DFT results

crystal; symmetry; system; theory; result
monoclinic Br2ClSrTl; #11; -; PET-OMAD-S (machine-learned potential); cell volume per atom 33.5 A^3/atom
hexagonal boron arsenide; #194; -; PBEsol; "mean density of states in a window of roughly ±0.2 eV centred on EF 0.316 states/eV per atom; mean magnitude of the group velocity on the Fermi surface 11.30 10⁵ m/s; energy difference ΔE with respect to the zincblende phase 942.1 meV atom⁻¹"
Ti5Co; P4/mmm; -; r²SCAN; "spin polarization P close to the Fermi level 1.20 %; maximum local spin moment 1.208 μ_B"
tetragonal ordered Sc0.5Al0.5N; #123; (001) biaxial strain, ε = -1.2%; LDA; theoretical band-gap energy 0.54 eV